First-principles data

## ZrO2 (polar orthorhombic Pca2₁) doped with Ga on 6.25% of the cation sublattice and charge-balanced by vacancies on 1.56% of O sites, (111) film at -1% biaxial strain, one quasi-random Zr30Ga2O63 cell
r2SCAN+rVV10 results
remark: the polar phase is strongly distorted
average Bader charge per Ga atom: 2.00 e
average Bader charge per Zr atom: 2.69 e
average Bader charge per O atom: -1.34 e